Computed values

Fe₃GaSi₂ in P6/mmm, No. 191
functional: r2SCAN meta-GGA
remark: doubtful: it includes the strain energy of another functional's geometry
energy of formation: -0.18 eV per atom